saddle-point geometry for F migrating into the stepped Ir(211) surface, F coverage 1.4 × 10¹⁴ cm⁻², lowest-energy adsorption site ↔ lowest-energy subsurface site no deeper than 2.15 Å; rev-vdW-DF2 (remark: the highest saddle may be that of a move along the surface; the saddle leads to a state with a displaced host atom); closest fluorine–iridium contact distance 2.06 Å; QTAIM charge of F -0.57 e